Computed values

tetragonal Be2GeP2S (I-4m2), temperature: 300; Boltzmann equation in PET-MAD, on a structure that the potential relaxed and DFT didn't; mean LTC at 300 K (phonon Boltzmann equation, machine-learned force field) 57.86 W/m-K; lattice thermal conductivity along the most conductive direction at 300 K from the Boltzmann transport equation with a machine-learned potential 71.58 W/m-K; Boltzmann-transport lattice thermal conductivity κl along the poorest-conducting direction at 300 K from a machine-learned force field 30.41 W/m-K; max-to-min anisotropy ratio of the phonon thermal conductivity at 300 K from BTE calculations with a machine-learned force field 2.35; mean phonon thermal conductivity κph at 300 K for isotopically pure material (Boltzmann transport, machine-learned force field) 65.38 W/m-K; average fractional linewidth Γ/ω at T = 300 K from the phonon BTE with an ML potential 0.34 %
monoclinic V2MgO6 (C2/m), temperature: 300; Boltzmann equation in PET-MAD, on a structure that the potential relaxed and DFT didn't; mean LTC at 300 K (phonon Boltzmann equation, machine-learned force field) 4.55 W/m-K; lattice thermal conductivity along the most conductive direction at 300 K from the Boltzmann transport equation with a machine-learned potential 6.19 W/m-K; Boltzmann-transport lattice thermal conductivity κl along the poorest-conducting direction at 300 K from a machine-learned force field 3.12 W/m-K; max-to-min anisotropy ratio of the phonon thermal conductivity at 300 K from BTE calculations with a machine-learned force field 1.98; mean phonon thermal conductivity κph at 300 K for isotopically pure material (Boltzmann transport, machine-learned force field) 4.56 W/m-K; average fractional linewidth Γ/ω at T = 300 K from the phonon BTE with an ML potential 3.89 %